Within r2SCAN+rVV10, P63/mmc Zr3Al3C5(0001) on Fm-3m Ir(111) is found to have a work of separation of 4.34 J/m^2, a d_min (film–substrate) of 2.42 Å and a work function difference (Zr3Al3C5 minus Ir) of -2.31 eV.

Within r2SCAN+rVV10, B4C (010) [Cm]/ThS2 (100) [Pnma] is found to have a work of separation of 1.86 J/m^2, a d_min (film–substrate) of 1.87 Å and a dipole potential step across the interface of -0.85 eV.

Within r2SCAN+rVV10 with HSE06 band edges, the Lu2Si2O7 (010) [C2/m]/CdTe (110) [F-43m] interface is found to have an E_v(Lu2Si2O7) - E_v(CdTe) of -2.97 eV and an E_c(Lu2Si2O7) - E_c(CdTe) of 2.46 eV.

H as an interstitial at the interface of TiN(001) on InP(001) (1.43×10¹⁴ per cm²) was studied in DFT-HSE06 (remark: the Fermi level reaches a band edge; an idealized interface; the same calculation in r2SCAN failed its lab check on Si and Ge), where its Φ_Bn equals 0.38 eV and its barrier height for hole injection from the contact equals 0.97 eV.